HfPd5Zn [P4/mmm, #123]
functional: HSE06
bulk elastic modulus: 146 GPa